crystal  case  method  remark  result
one As dopant at a first-layer Ru lattice site of the Ru(0001) slab  -  rev-vdW-DF2  -  height of As above the clean surface's top atoms 0.12 Å; displacement of As from the lattice site 0.12 Å; distance from As to the nearest Ru 2.70 Å; Bader charge of As -0.21 e; largest displacement of a host atom 0.07 Å
substitutional As at a top-layer Si site of the Si-terminated C54-TiSi2(111) surface  axes a < b < c  rev-vdW-DF2  the clean surface is partly reconstructed  height of As above the clean surface's top atoms 0.20 Å; displacement of As from the lattice site 0.39 Å; distance from As to the nearest Si 2.55 Å; distance from As to the nearest Ti 2.57 Å; Bader charge of As -0.70 e; largest displacement of a host atom 0.17 Å
Mo(111) with one Mo atom 0.7 Å below the surface replaced by As  -  rev-vdW-DF2  -  height of As above the clean surface's top atoms -0.49 Å; displacement of As from the lattice site 0.23 Å; distance from As to the nearest Mo 2.68 Å; Bader charge of As -0.75 e; largest displacement of a host atom 0.08 Å
substitutional As at a top-layer Si site of the Si-terminated tetragonal WSi2(112) surface  -  rev-vdW-DF2  -  height of As above the clean surface's top atoms 0.33 Å; displacement of As from the lattice site 0.44 Å; distance from As to the nearest Si 2.52 Å; distance from As to the nearest W 2.72 Å; Bader charge of As -0.26 e; largest displacement of a host atom 0.26 Å